Calculated properties

Crystal  System  Theory  Remark  Result
Ti(OiPr)4 adsorbed on Ru(0001), with a quarter layer of O in hcp hollows (2×2)  non-dissociative adsorption, θ = 0.57 nm⁻²  rev-vdW-DF2  -  shortest adsorbate–surface Ti–O distance 2.04 Å
TiO₂ (anatase, (101) surface, no adsorbates)  ordered monolayer of the phosphonic acid C10H6F17O3P (R-PO(OH)2 → RPO3H* + H*, R = 1H,1H,2H,2H-perfluorodecyl, H* on a surface anion), 2.58 molecules/nm², 1 per cell  BEEF-vdW on rev-vdW-DF2 geometries  this kind of calculation missed its lab check; such changes were mostly too negative  ΔΦ (vacuum level shift, no band bending) 0.08 eV
oxidation of the Ge–Ge bond in the germanium cluster model Ge(GeH₃)₂(OH)–GeH₃ by HO₂⁻ in aqueous solution  oxidation in a single elementary step, 1 molar etchant, 3 more waters included explicitly  r2SCAN-D4/SMD//B3LYP-D4  this method missed its lab check  G_rel of the reactant complex (RC) at 25 °C, with the infinitely separated reactants set to zero -2.1 kJ mol⁻¹; Gibbs energy of the transition state relative to the separated reactants (2 Ge-O bonds form, Ge-Ge breaks, O-O breaks and H transfer, 25 °C) 37.1 kJ/mol; Gibbs free energy of the product complex relative to the separated reactants at 25 °C -348.5 kJ mol⁻¹
amorphous InGaZnO_x (In/Ga/Zn molar ratio 10/1/1)  O atom (bonded to 4 In; 2.61 Å from the defect) at an O vacancy holding two H (charge 0; as two H on metals; the missing O was bonded to 4 In; nearest metals In at 2.1 Å, In at 2.2 Å, In at 2.3 Å, In at 2.3 Å and In at 3.4 Å)  DFT-r2SCAN  not checked against measurements; a learned potential made the glass; with the core hole its sign may differ  O 1s binding energy shift in the initial-state approximation, relative to the O mean in the pristine film 0.12 eV; ΔEB(O 1s, initial state) with respect to the same site in the defect-free cell -0.16 eV
polar orthorhombic (Pca21) Hf₀.₅Zr₀.₅O₂ with La on 12.5% of the cation sites and Ta on 12.5% of the cation sites  no applied stress, Hf₁₂Zr₁₂La₄Ta₄O₆₄ quasirandom supercell (one configuration), homogeneous reversal via polar-spacer layer interchange  HSE06 on r2SCAN+rVV10 geometries  the polar phase is strongly distorted; the band's highest image may be no saddle  theoretical band gap (at the transition state) 5.36 eV
gas-phase reaction [PbCl2]2 → 2 PbCl2  -  a collision-limit estimate on r2SCAN-D4//PBE0-D3(BJ)  not checked against measurements  log10 of the upper limit to the high-pressure-limit rate constant (s⁻¹) at 200 °C 4.2; log10 of the upper limit to the high-pressure-limit rate constant (s⁻¹) at 300 °C 6.7; log10 of the upper limit to the high-pressure-limit rate constant (s⁻¹) at 400 °C 8.5
electron-induced dipolar dissociation of gaseous ZnCl(NSi₂H₆) into Cl⁻ and Zn(NSi₂H₆)⁺  -  CCSD(T)//ωB97X-D3(BJ)  not checked against measurements  thermodynamic threshold (T = 0 K) 9.19 eV
bond-breaking step that turns adsorbed CH₂CNHC into adsorbed CH₂CNC plus hydrogen adatom on Co/Si-terminated CoSi(100)  -  harmonic transition-state theory on RPBE//rev-vdW-DF2  -  log10(kf/s⁻¹) at 200 °C -0.4; log10(kf/s⁻¹) at 300 °C 2.0; log10(kf/s⁻¹) at 400 °C 3.6; log10 of the reverse rate constant in s⁻¹ at 300 °C, per site at unit coverages -1.8
amorphous InGaZnO_x (In/Ga/Zn molar ratio 4/1/1)  In atom (bonded to 5 O at 2.05 to 2.23 Å), pristine, quenched model 1  LAK on r2SCAN geometries  such values missed their lab check, which had only other elements; a learned potential made the glass; the sign means little, as η is near 1  C_Q(¹¹⁵In) 303 MHz
amorphous InGaZnO_x (In/Ga/Zn molar ratio 4/2/3)  O atom (neighbours Ga at 1.94 Å (which has 5 O), Ga at 2.00 Å (5 O), In at 2.18 Å (5 O), In at 2.22 Å (6 O)), quenched structure 1, no defects, broadening of 1 eV, energy axis shifted so the ZnO peak matches experiment  LAK with a full core hole on r2SCAN geometries  not checked against measurements; a learned potential made the glass  O K-edge XAS peak cross-section (1st of 4 peaks) 0.83 Mb; O K-edge XAS peak cross-section (peak 2 of 4) 0.80 Mb; O K-edge XANES intensity at the top of peak 3 of 4 (as a cross section) 0.83 Mb; absolute height of the 4th of 4 oxygen K-edge XAS peaks 0.33 Mb
Cl-covered Si₀.₅Ge₀.₅(100)(2×1) (two Cl per dimer, one on each atom)  one impact of a neutral 25 eV Ar atom, incident along the normal, aimed at a point 0.1 Å from the highest atom, which is Cl, on a line that passes 0.10 Å from Cl 2.0 Å above the top and 0.75 Å from Ge at the top, slab at 0 K  r2SCAN molecular dynamics  not checked against measurements; one trajectory, not a mean  kinetic energy of the scattered Ar 1.55 eV; percentage of initial kinetic energy retained by the reflected argon 6.2 %; angle of reflection θr of Ar relative to the normal 28 °; change in flight direction of the Ar projectile on reflection 152 °
the gas-phase reaction Hf(vinyl)Cl3 → HfHCl3 + C2H2  -  transition-state theory on r2SCAN-D4//PBE0-D3(BJ)  not checked against measurements; the saddle lies below the separated products  log10 of the high-pressure-limit unimolecular rate constant k∞ in s⁻¹ at 200 °C -7.1; log10 of the high-pressure-limit unimolecular rate constant k∞ in s⁻¹ at 300 °C -3.5; log10 of the high-pressure-limit unimolecular rate constant k∞ in s⁻¹ at 400 °C -1.0